{"compound": "Rb2MoAs2O9", "space_group": "P-1", "method": "r²SCAN", "mean Bader charge on rubidium atoms [e]": 0.91, "mean Bader charge on molybdenum atoms [e]": 2.84, "mean Bader charge on arsenic atoms [e]": 2.80, "mean Bader charge on oxygen atoms [e]": -1.14}
{"compound": "LaAg4Au", "space_group": "F-43m", "method": "r²SCAN", "mean Bader charge on lanthanum atoms [e]": 1.57, "mean Bader charge on silver atoms [e]": -0.21, "mean Bader charge on gold atoms [e]": -0.74}
{"compound": "YPt3Cu2", "space_group": "P6/mmm", "method": "r²SCAN", "mean Bader charge on yttrium atoms [e]": 1.94, "mean Bader charge on platinum atoms [e]": -0.73, "mean Bader charge on copper atoms [e]": 0.13}
{"compound": "In2Ca4N", "space_group": "I41/amd, No. 141", "method": "r²SCAN", "mean Bader charge on calcium atoms [e]": 1.33, "mean Bader charge on indium atoms [e]": -1.62, "mean Bader charge on nitrogen atoms [e]": -2.07}
{"compound": "C7H18N2O6", "space_group": "P21, No. 4", "method": "r²SCAN+rVV10", "mean Bader charge on carbon atoms [e]": 0.69, "mean Bader charge on hydrogen atoms [e]": 0.28, "mean Bader charge on oxygen atoms [e]": -1.27, "mean Bader charge on nitrogen atoms [e]": -1.13}
{"compound": "Cu2YLa", "space_group": "Amm2, No. 38", "method": "r²SCAN", "mean Bader charge on lanthanum atoms [e]": 1.15, "mean Bader charge on yttrium atoms [e]": 1.46, "mean Bader charge on copper atoms [e]": -1.31}
{"compound": "V6IrGe", "space_group": "Pm-3", "method": "r²SCAN", "mean Bader charge on vanadium atoms [e]": 0.64, "mean Bader charge on iridium atoms [e]": -2.45, "mean Bader charge on germanium atoms [e]": -1.39}
{"compound": "Zn2TiSc", "space_group": "P4/mmm, No. 123", "method": "r²SCAN", "mean Bader charge on scandium atoms [e]": 1.43, "mean Bader charge on titanium atoms [e]": 1.02, "mean Bader charge on zinc atoms [e]": -1.22}
{"compound": "SnAl4In3Ba2", "space_group": "P-4m2, No. 115", "method": "r²SCAN", "mean Bader charge on barium atoms [e]": 1.24, "mean Bader charge on indium atoms [e]": -0.99, "mean Bader charge on aluminum atoms [e]": 0.39, "mean Bader charge on tin atoms [e]": -1.06}
{"compound": "FeHf3", "space_group": "Immm, No. 71", "method": "r²SCAN", "mean Bader charge on hafnium atoms [e]": 0.58, "mean Bader charge on iron atoms [e]": -1.73}
{"compound": "Sn4IrLi", "space_group": "I4/mcm, No. 140", "method": "r²SCAN", "mean Bader charge on lithium atoms [e]": 0.86, "mean Bader charge on iridium atoms [e]": -1.43, "mean Bader charge on tin atoms [e]": 0.14}
{"compound": "La2Au4Ga3Bi", "space_group": "P-4m2", "method": "r²SCAN", "mean Bader charge on lanthanum atoms [e]": 1.66, "mean Bader charge on gold atoms [e]": -1.05, "mean Bader charge on gallium atoms [e]": 0.28, "mean Bader charge on bismuth atoms [e]": 0.06}